Simulation summary

When interstitial B at the C core of the Frank partial of vacancy type in SiC (P63mc) (4H polytype, Burgers vector 1/4[0001], line along ⟨11-20⟩, fault plane (0001), lowest core structure found, one defect per 12.3 Å of line) is calculated with r2SCAN (remark: not checked against measurements), the Fermi level above the bulk VBM at which the defect at the core changes between charge states +2 and 0 is 0.66 eV, the +3/+2 charge-state transition energy in the bulk crystal, away from the dislocation, referenced to the bulk valence band edge is 0.56 eV, the +2/+1 charge-state transition energy in the bulk crystal, away from the dislocation, referenced to the bulk valence band edge is 1.12 eV and the +1/-1 charge-state transition energy in the bulk crystal, away from the dislocation, referenced to the bulk valence band edge is 2.16 eV.